DFT results

rSCAN gives Ba2ZrSnO6 in P4/mmm (+1% uniaxial strain along [100]) an electron effective mass of 0.33 m_e.